Calculated properties

PET-OMAD-S (machine-learned potential) gives tetragonal CsPbBrCl2 [P4/mmm] a Θ_D (elastic) of 129.0 K.

PBEsol gives orthorhombic In4GaSb5 [Imm2] (remark: doubtful) a Θ_D (elastic) of 190.8 K.